DFT results

rhombohedral Lu2ScInN4 (R3m) was studied in PET-MAD-S 1.6+D3(BJ) (machine-learned potential), where its lowest q = 0 optical phonon frequency ν_opt (minus sign if imaginary) equals 89.33 cm^-1.